First-principles data

PBEsol ΔSCF on r²SCAN+rVV10 geometries run on OH–Si(111) with 100% coverage of the atop sites, O atom (in ClMoO2; bonded to Mo; accepting an H bond from O; one of 2 alike) of the adsorbed product of the step O-H* + MoO2Cl2 → O-MoO2Cl* + HCl, surface concentration Γ = 0.87 nm⁻² (remark: not checked against measurements; an idealized termination; the product may have lower forms; less sure, as electrons probably drifted into a level that the hole pulls down) finished: core-level O 1s binding-energy shift (relative to O bonded to Mo in gaseous MoO2Cl2) = -2.99 eV
r²SCAN+rVV10 with PBEsol's Born charges and ε∞ run on perovskite SrTiO3, (110) film clamped to the lattice of SrMoO3, space group P1, pseudocubic axes a ≤ b, single domain at 0 K and fixed strain (remark: this method missed its lab check; the cell is polar, so this may be a frozen ferroelectric's response; its symmetry isn't settled; omits the quantum motion that keeps real SrTiO3 non-polar) finished: lowest principal static permittivity = 71.1, middle principal static permittivity = 143, highest principal static permittivity = 219
rev-vdW-DF2 run on reaction Al(CH3CH(CH2)CH3)3(g) + CoCp(CO)2(g) → CoAl(s) + CpH(g) + CH3CH(CH3)CH3(g) + 2 CH3C(CH2)CH3(g) + 2 CO(g) (remark: this method missed its lab check, putting depositions too far uphill) finished: electronic reaction energy = 1.22 eV, reaction free energy with each gas at 1 bar (200 °C) = -1.84 eV, reaction free energy with each gas at 1 bar (300 °C) = -2.43 eV, reaction free energy with each gas at 1 bar (400 °C) = -3.00 eV
r²SCAN (VASP) run on scandium trialuminide in Pm-3m, #221, Mo substituting for Al at the (111) antiphase boundary, fault vector 1/2[1-10] (remark: not checked against measurements) finished: segregation energy (on the site nearest the fault plane, negative if bound) = -0.038 eV, segregation energy (on the lowest site near the fault, negative if bound) = -1.047 eV, change in the fault energy per 1% of sites (of the Al sites, estimated for a dilute random solution) = -9.6 mJ/m²
rev-vdW-DF2 run on CHOH(ads) → COH(ads) + H(ads) on Si-terminated CoSi2(111) (remark: not checked against measurements) finished: reaction energy (each species adsorbed separately) = 0.31 eV
hybrid DFT (HSE06) run on IGZO in P2/m, #10, N_O-Si_Ga complex, ordered-cation model, ground-state structure for each q (remark: not checked against measurements) finished: change in formation energy at a hydrostatic volume change of -1.5% (charge 0) = -43 meV, change in formation energy at a hydrostatic volume change of +1.5% (charge 0) = 37 meV, change in formation energy at -2% biaxial strain in the (001) plane (charge 0) = -208 meV, change in formation energy at +2% biaxial strain in the (001) plane (charge 0) = 135 meV, change in formation energy at -1% strain under uniaxial stress along [100] (charge 0) = -14 meV, change in formation energy at +1% strain under uniaxial stress along [100] (charge 0) = 12 meV
r²SCAN+rVV10 run on Hf(OtBu)4 adsorbed on β-Si3N4(0001) with 6.0 F and 6.0 NH per nm², non-dissociative adsorption, θ = 0.67 nm⁻² finished: deformation energy of the surface = 0.01 eV, deformation energy of the adsorbate = 0.06 eV, interaction energy of the deformed adsorbate and surface = -0.88 eV, nonlocal dispersion term of the adsorption energy = -0.74 eV
DFT-LDA run on rutile TiO2 with 1 Ca for Ti and 1 O vacancy in 16 formula units, lowest arrangement found, stress-free, space group Fmm2, the ideal rutile cell's axes a ≤ b, single domain at 0 K and fixed strain (remark: the same calculation in r2SCAN+rVV10 missed its lab check; the rutile cell can't hold a distortion that may lower it; the cell is polar, so this may be a frozen ferroelectric's response; undoped rutile TiO2 comes out much too soft) finished: lowest principal static permittivity = 40.4, middle principal static permittivity = 134, highest principal static permittivity = 242
PBE0-D3(BJ) run on gaseous SiCl4(thf), thf: tetrahydrofuran finished: Si-Cl distance (centre to ligand) = 2.027 Å, Si-O distance (centre to ligand) = 3.323 Å, intrinsic atomic orbital charge on the central Si = 1.13 e, Bader charge on the central Si = 2.96 e
hybrid DFT (HSE06) run on disilicon dinitride oxide in Cmc21, #36, B_Si-V_O complex, charge 0, spin 1/2, about C1 symmetry, nucleus: N with 3 Si at 1.72 to 1.73 Å, 1.73 Å from the atom with the most spin finished: principal ¹⁴N hyperfine value (smallest in size) = 18.9 MHz, principal ¹⁴N hyperfine value (middle in size) = 19.2 MHz, principal ¹⁴N hyperfine value (largest in size) = 29.5 MHz, core-polarization part of the isotropic ¹⁴N hyperfine coupling = -2.98 MHz
PBE0-D3(BJ)//ωB97X-D3(BJ) run on gas-phase ion-pair formation e⁻ + Zr(iPr)(OMe)3 → Zr(OMe)3⁺ + iPr⁻ + e⁻ (remark: not checked against measurements) finished: thermochemical threshold energy at 0 K = 8.82 eV
ωB97M-V//ωB97X-D3(BJ) run on gaseous ScCl3(AsH3), name: (arsine)trichloroscandium finished: Cl 3p share of the orbital emptied by vertical ionization = 100 %, root-mean-square radius of the orbital emptied by vertical ionization = 2.5 Å
B2GP-PLYP-D3(BJ)//ωB97X-D3(BJ) run on gas-phase dissociation BCl3(PMe3) → BCl2(PMe3) + Cl (remark: not checked against measurements) finished: bond dissociation energy at 0 K = 4.64 eV
DFT (PBEsol) run on L10 TiGa in P4/mmm (remark: not checked against measurements) finished: electron-phonon coupling constant λ = 0.347, transport electron-phonon coupling constant λ_tr (along a) = 0.327, transport electron-phonon coupling constant λ_tr (along c) = 0.559, logarithmic average phonon energy ω_log = 19.9 meV
hybrid DFT (HSE06) run on 4H-silicon carbide, B_C-N_C complex, most favourable atomic arrangement for each defect charge (remark: not checked against measurements) finished: change in formation energy at a hydrostatic volume change of -1.5% (charge 0) = 46 meV, change in formation energy at a hydrostatic volume change of +1.5% (charge 0) = -47 meV, change in formation energy at -2% biaxial strain in the (001) plane (charge 0) = 120 meV, change in formation energy at +2% biaxial strain in the (001) plane (charge 0) = -132 meV, change in formation energy at -1% strain under uniaxial stress along [100] in the most favourable orientation (charge 0) = 21 meV, change in formation energy at +1% strain under uniaxial stress along [100] in the most favourable orientation (charge 0) = -28 meV
HSE06+rVV10 on r²SCAN+rVV10 geometries run on single Ta atom on bicrystalline freestanding monolayer h-BN, 21.8° tilt boundary, 5-7 ring structure with N-N bonds (remark: the same calculation in r2SCAN+rVV10 missed its lab check) finished: binding energy (at its deepest site, against the free atom, positive if bound) = 4.41 eV, energy relative to the free atom (at the transition state for passing through) = 0.19 eV, energy relative to an adatom on the pristine sheet (at its deepest site) = -3.73 eV, energy relative to an adatom on the pristine sheet (at the transition state for passing through) = 0.87 eV
ωB97X-D3(BJ) run on product adduct in the gas-phase ligand-exchange reaction of TiBr4 with AlH3 to give TiHBr3 and AlH2Br, spin multiplicity 1 finished: Al-Br distance (bond that the reaction forms) = 2.25 Å, Al-Br Mayer bond order (bond that the reaction forms) = 1.18
scalar-relativistic MP2 run on an isolated pair of neutral Ar and Kr atoms, lowest electronic state found, spin-unrestricted (remark: unlike r2SCAN's) finished: net number of unpaired spins (1.1 Å apart) = 0.00
RPBE//rev-vdW-DF2 run on the reaction Mo(NH2)F4* → Mo(NH2)F3* + F* on Mo/N-terminated β-Mo2N(001) (remark: this method puts whole depositions too far uphill) finished: reaction energy (each species adsorbed separately) = -0.21 eV
PBE0-D3(BJ) on r²SCAN+rVV10 geometries run on fluorinated silicate glass (SiOF) containing 7 at.% F (Si36F8O68 cell), reaction Si-F + HCl → Si-Cl + HF of one molecule with one Si-F bond, minimum from a search over such bonds (remark: the same calculation in r2SCAN+rVV10 missed its lab check on reaction energies; the glass is a bond-switching model) finished: reaction energy (from the free gas and the empty glass, with the by-product removed to the gas, negative if favourable) = 0.35 eV
rev-vdW-DF2//r²SCAN+rVV10 run on amorphous Ta2O5 with 4.7 OH per nm², reaction O-[C5H13O2Si]* + MoO2Cl2 → O-MoOCl2(O[C5H13O2Si])* at a full inhibitor layer of trimethoxy(propyl)silane (bound by Si(nPr)(OMe)3 + H* → SiC5H13O2* + CH4O; 1.6 per nm²), 1.27 nm² cell (remark: not checked against measurements; one patch of a glass that a learned potential made; the slab has a lower form) finished: transition-state energy (relative to the separated reactants) = 0.56 eV, activation barrier (from the adsorbed state) = 1.37 eV, reaction energy (from the separated reactants to the adsorbed products) = -0.61 eV
CCSD(T)//ωB97X-D3(BJ) run on reaction CHClBrI(g) + e⁻ → CHBrI⁺(g) + Cl(g) + 2e⁻ finished: thermochemical threshold energy at 0 K = 11.01 eV
rev-vdW-DF2 run on adsorbed H2 on the silicon-terminated (210) surface of TiSi (indexed with b < c < a) (remark: this method missed its lab check on binding energies) finished: harmonic free energy of adsorption at 10 Pa (200 °C) = 0.62 eV, harmonic free energy of adsorption at 10 Pa (300 °C) = 0.81 eV, harmonic free energy of adsorption at 10 Pa (400 °C) = 1.01 eV
CCSD(T)//ωB97X-D3(BJ) run on reaction GaHF(g) + e⁻ → GaF⁺(g) + H(g) + 2e⁻ (remark: not checked against measurements) finished: thermochemical threshold energy at 0 K = 11.43 eV
HSE06//r²SCAN+rVV10 run on GaN(0001) with 75% of the surface Ga atoms terminated by OH and 25% by H2O, after replacement of 2.9 OH/nm² with F, reaction OH(surface) + HF(g) → F(surface) + H2O(g), A = 1.05 nm² per surface cell (remark: not checked against measurements; the polar slab has an unscreened field; the starting surface has a lower form) finished: mean reaction energy (from zero up to this coverage) = -0.37 eV, mean reaction energy (from 1.0 per nm² up to this coverage) = -0.34 eV
r²SCAN+rVV10 run on clean Si(001)-2×1, with one Ge atom in the nearest like top site that isn't bonded to the site, reaction SiH2Cl2(g) → SiHCl2* + H* (dissociative adsorption) at the two atoms of one dimer (bare Si and bare Si), 2.36 nm² cell finished: zero-point correction to the activation barrier (from the adsorbed state) = -0.02 eV, zero-point correction to the transition-state energy (relative to the separated reactants) = -0.01 eV, zero-point correction to the adsorption energy before reaction = 0.01 eV, zero-point correction to the reaction energy (from the separated reactants to the product) = 0.02 eV
PBEsol on rescaled r²SCAN geometries run on aluminum in Fm-3m, #225, isolated [110] nanowire with a diameter of 0.76 nm, made, 8-atom repeat unit finished: density of states at the Fermi level = 0.654 states/(eV atom)
ωB97X-D3(BJ) run on gaseous SnH(vinyl), name: hydrido(vinyl)tin finished: Sn-H distance (center to ligand) = 1.769 Å, Sn-C distance (center to ligand) = 2.150 Å, C-Sn-H angle = 95 degrees
RPBE-D3//r²SCAN+rVV10 run on SiMe3(NMe2) adsorbed on fluorinated bixbyite In2O3(111), with 3.4 bridging F per nm², coverage 0.56 per nm², reacted: split into SiC4H12N (on O) and CH3 (on O), 1 Si-C bond opened (remark: not checked against measurements; electrons probably enter the slab's conduction band, so it's sensitive to the cell and method; other products may be lower) finished: reactive adsorption energy from the gas (negative if exothermic) = -0.82 eV
DFT (r2SCAN) run on amorphous indium gallium zinc oxide with an atomic ratio of In:Ga:Zn = 3:1:2, O atom (bonded to 2 In and 2 Zn; 3.73 Å from the defect) at interstitial H (charge -1; as a hydroxyl; nearest metals Zn at 2.3 Å, Zn at 2.5 Å, In at 2.8 Å, In at 2.8 Å and Zn at 2.9 Å) (remark: such values missed their lab check; a learned potential made the glass; it may ionize in a larger cell; metals trap two of the electrons, and in HSE06 such forms are almost never as stable as charge +1) finished: quadrupole coupling C_Q of ¹⁷O = 1.82 MHz, field-gradient asymmetry η = 0.79
PBE0-D3(BJ) run on gas-phase reaction Co(Me-amd)2 → Co(Me-amd) + Me-amd, Me-amd: N,N'-dimethylacetamidinato (remark: not checked against measurements; a ground state's spin is unsure) finished: bond dissociation enthalpy at 298 K = 393.0 kJ/mol, reaction entropy at 298 K and 1 bar = 179 J/(mol K)
DD-PBE0 on r²SCAN+rVV10 geometries run on Ba3Ti2O7 (Ruddlesden-Popper), (001) film at +2% biaxial strain, space group Fmm2 (remark: not checked against measurements) finished: theoretical band gap = 4.27 eV